{"compound": "MgCd7Te8", "space_group": "I-42m", "system": "In substituting for Cd (site 3 of 3), 1 in 14", "method": "DFT-PBEsol", "substitution energy [eV]": 0.87}
{"compound": "NaCrSe2", "space_group": "P-3m1", "system": "neutral Se vacancy (V_Se), 36-site supercell", "method": "DFT-r2SCAN", "mean outward shift of the defect site's first shell of neighbours [Å]": 0.117, "largest shift of a host atom [Å]": 0.124}
{"compound": "zircon-type ScVO4", "space_group": "I41/amd", "system": "(110) surface, 12.0 Å film", "method": "DFT-HSE06", "electron affinity [eV]": 4.72}
{"compound": "NbMoS2Se2", "system": "P atom occupying a S lattice site (P_S) (next to 1 Mo and 2 Nb) in a sheet, 1/12 substitution", "method": "DFT-PBEsol", "density of states within about 0.4 eV of the Fermi level [states/eV per atom]": 0.522}
{"compound": "Co2C (dicobalt carbide)", "space_group": "Pnnm", "system": "(001) face, 5.7 Å thick film", "method": "DFT-PBEsol", "mean distance to the nearest neighbour [Å]": 1.842, "distance between the film's outermost nuclei [Å]": 4.292, "shortest distance between two atoms [Å]": 1.810}
{"compound": "TiNbSe", "space_group": "P4/nmm", "system": "sheet, 2 layers", "method": "r2SCAN+D3(BJ)", "density of states within about 0.2 eV of the Fermi level [states/eV per atom]": 0.567}
{"compound": "Ru4NiGe5", "space_group": "C2/m", "method": "DFT-r2SCAN", "formation energy [eV/atom]": -0.10}
{"compound": "Ti3TaC2N2", "space_group": "R-3m", "system": "(11-20) surface, 6.1 Å film", "method": "rev-vdW-DF2", "work function [eV]": 4.08}
{"compound": "Ta3Au", "space_group": "P4/mmm", "system": "(110) surface, 9.5 Å film", "method": "DFT-HSE06", "remark": "doubtful", "density of states within about 0.2 eV of the Fermi level [states/eV per atom]": 0.658}
{"compound": "Sr3InGaSn2", "space_group": "Imm2", "method": "DFT-PBEsol", "calculated band gap [eV]": 0.00}
{"compound": "MgGa2Te4", "space_group": "I-4", "system": "Cd atom occupying a Mg lattice site (Cd_Mg), 1/5 substitution", "method": "DFT-PBEsol", "substitution energy [eV]": 0.78}
{"compound": "CuAsO4", "space_group": "I41md", "method": "SevenNet-l3i5+D3(BJ) (machine-learned potential)", "elastic constant C44 [GPa]": 75.76, "Poisson's ratio (Hill average)": 0.357, "longitudinal speed of sound in a polycrystal [km/s]": 6.818, "transverse speed of sound in a polycrystal [km/s]": 3.217, "elastic Debye temperature [K]": 506.1}